compound, space group, theory, binding energy of a hydrogen-like donor [meV], orbital radius of a hydrogen-like donor [Å], static permittivity that screens a point charge
AgCu2TaSe4, P-42m, r2SCAN meta-GGA, 381.5, 3.0, 6.3